DFT results

Sb₂Se₂Te (R3̄m), substitutional Mg impurity at the Sb site (Mg(Sb)), 1 in 14 | OFR2 (remark: doubtful: it includes the strain energy of another functional's geometry) | ΔE_sub -1.68 eV
Cu₂Ba₃Rb₂Sb₂S₁₀ (P1̄), substitutional Cl impurity at the S site (Cl(S)) (next to 1 Sb), 1 in 20 | r2SCAN | ΔE_sub -0.82 eV
SnAgBaNaSe₄ (I4̄), substitutional Pb impurity at the Na site (Pb(Na)), 1 in 4 | LDA (remark: doubtful: it includes the strain energy of another functional's geometry) | ΔE_sub 2.12 eV
Al₃Ga₄InAs₈ (Pm), substitutional Hg impurity at the Al site (Hg(Al)) (site 1 of 3), 1 in 6 | PBEsol+D3(BJ) (remark: doubtful: it includes the strain energy of another functional's geometry) | ΔE_sub 1.69 eV
Cd₃PbS₄ (Cm), substitutional Cl impurity at the S site (Cl(S)) (next to 3 Cd), 1 in 16 | PBEsol | ΔE_sub 0.22 eV
Pt₂B (P6₃/mmc), substitutional Sb impurity at the Pt site (Sb(Pt)), 1 in 16 | optPBE-vdW (remark: doubtful: it includes the strain energy of another functional's geometry) | ΔE_sub 0.81 eV
AlPt₃ (I4/mcm), substitutional Ta impurity at the Al site (Ta(Al)), 1 in 8 | N12 (remark: doubtful: it includes the strain energy of another functional's geometry) | ΔE_sub -0.05 eV
Ti₃LaO₇ (P2₁/m), substitutional S impurity at the O site (S(O)) (site 5 of 7), 1 in 28 | PBEsol | ΔE_sub 3.73 eV
CuPt₂Fe (Pmmm), substitutional Ni impurity at the Fe site (Ni(Fe)), 1 in 8 | MACE-MPA-0 (machine-learned potential) | ΔE_sub 0.21 eV
Al₂Bi₂SrO₇ (R32), substitutional Pb impurity at the Bi site (Pb(Bi)), 1 in 8 | LDA (remark: doubtful: it includes the strain energy of another functional's geometry) | ΔE_sub 1.69 eV
α-PbO2-type TiO₂, substitutional Y impurity at the Ti site (Y(Ti)), 1 in 8 | PBEsol | ΔE_sub 1.65 eV
chalcopyrite MgSiAs2 (I-42d), Au substituting for Si, 1 in 8 | r2SCAN+rVV10 | ΔE_sub 2.62 eV